Simulation summary

Fe3Ir8 (C2/m, #12), [001]–[010] shear strain: +1.12%
functional: MACE-MPA-0 (machine-learned potential)
elastic strain energy: 1.170 meV atom⁻¹
tangential stress: 2.413 GPa

Mg4CeNdSi4 (I4/mmm, #139), [110]–[001] shear strain: +2.25%
functional: PET-OMat-S (machine-learned potential)
elastic strain energy: 1.352 meV atom⁻¹
tangential stress: 0.930 GPa

P3Cl14Br (I4/m, #87), -1% [110] uniaxial strain
functional: GGA-PBEsol
elastic strain energy: 0.068 meV atom⁻¹
uniaxial stress σ (positive in tension): -0.063 GPa

Fe4Co4PtNi (Amm2, #38), -3% [001] uniaxial strain
functional: SevenNet-l3i5 (machine-learned potential)
elastic strain energy: 3.365 meV atom⁻¹
uniaxial stress σ (positive in tension): -3.136 GPa